Computed values

With HSE06, we obtain for ordered Sc4.5In1.5N (#164) a heat of formation of -1.0 eV per atom.
Calculations on the lanthanum yttrium aluminum oxide LaY2Al3O9 (#8) with HSE06 yield a calculated direct band gap of 3.789 eV.
With r2SCAN+D3(BJ), we obtain for HfZr5O6 (P-62m) an average volume per atom of 13 A^3/atom.
With r2SCAN, we obtain for intermetallic MoPtGa (#65) (+1% uniaxial strain along [100]) a length of lattice vector a of 3.915 Å, a b of 11.76 Å, a lattice parameter c of 3.978 Å, a ρ of 13.08 g/cm^3, a ⟨d_NN⟩ of 2.609 Å and a shortest Mo nearest-neighbour distance of 2.522 Å.
Calculations on MnAl2PbO6 (R3) with MACE-MPA-0 (machine-learned potential) (remark: not the ground state; without LO-TO splitting) yield a highest Γ-point phonon frequency of 636 cm-1.
Calculations on Cu2GeS3 (#44) (+0.5% biaxial strain in the (001) plane) with r2SCAN yield a maximum first-shell Cu–neighbour separation r_max of 2.308 Å.
Calculations on Mg3SnSi2O8 (#12) (+2% biaxial strain in the (100) plane) with HSE06 yield a calculated band-gap energy of 3.3 eV.
Calculations on intermetallic La3Pd4Cu4 (#71) with r2SCAN yield a calculated band-gap energy of 0.0 eV.
With HISS, we obtain for the rubidium chloride RbCl2 (#139) (+1.5% biaxial strain in the (110) plane) a calculated direct band gap of 5.239 eV, a ΔE vs. the undeformed cell of 1.094 meV per atom and a mean biaxial stress (tension positive) of 0.294 GPa.
With r2SCAN+D3(BJ), we obtain for HfSn3SSe7 (P3m1) an effective mass of electrons of 0.49 m_0.
Calculations on Hf2ZrCr3N6 (P-62m) with TPSS yield a calculated band-gap energy of 0.0 eV.
With LDA, we obtain for Y2RePt3Si4 (P-4m2) an average volume per atom of 17 A^3/atom.